First-principles data

When the gas-phase oxidative addition Ru(Me-amd)2(CO) + SiH2Cl2 → Ru(Me-amd)2(SiH2Cl)Cl(CO) (Me-amd: N,N'-dimethylacetamidinate) is calculated with ωB97X-D3(BJ) (remark: a species has a lower, rearranged form; the bond is only partly broken in the product), the Hirshfeld partial charge on Ru in the reaction product is 0.44 e.
We ran ωB97X-D3(BJ) on the gas-phase reaction Ru(acac)2(CO) + SiH3NHSiH3 → RuH(N(SiH3)2)(acac)2(CO) (second reactant: a molecular model of an imide bridge; surface modeled: silicon nitride; acac: acetylacetonate) (remark: a species has a lower, rearranged form; the path may end in a higher isomer of the product) and found that its Hirshfeld partial charge on Ru in the reaction product is 0.55 e.
We ran ωB97X-V on the formation of Ru(SiH2Cl)Cl3(CO)2 from RuCl2(CO)2 and SiH2Cl2 by gas-phase oxidative addition (remark: a species has a lower, rearranged form; a species is a high-lying triplet, not what would really form) and found that its Hirshfeld partial charge on Ru in the reaction product is 0.36 e.